{"formula": "a free-standing (001) film of 6 cation layers cut from monoclinic (P21/c) HfO2", "case": "2×1 cell, bare, doped with 2 Dy for Hf and 1 O vacancy per 53 Å² cell, dopants in the middle layers", "xc": "LDA on r2SCAN+rVV10 geometries", "remark": "not checked against measurements", "solution energy per Dy from bixbyite-type (C-type) Dy2O3, precipitating monoclinic HfO2 [eV per Dy]": 0.775, "unsigned change in vacuum-level step relative to the undoped film [eV]": 0.44}